Calculated properties

## SiO2(101) (α-cristobalite, 4.9 single silanols/nm²), reaction O-H* + SiMe2(OMe)2 → O-SiMe2(OMe)* + MeOH (first ligand exchange), lateral cell size 1.63 nm²
RPBE//r2SCAN+rVV10 results
remark: r2SCAN+rVV10 missed its lab check on barriers; a higher saddle may lie on the way
activation barrier (from the adsorbed state): 1.69 eV
transition-state energy (relative to the separated reactants): 1.58 eV
reverse barrier (from the adsorbed products): 1.87 eV